First-principles data

r²SCAN gives MgPd2Ag3 in P6/mmm an energy of formation of -0.07 eV/atom. BEEF-vdW predicts that Sn2P2Te5 in P-3m1 has an energy of formation of 0.04 eV/atom.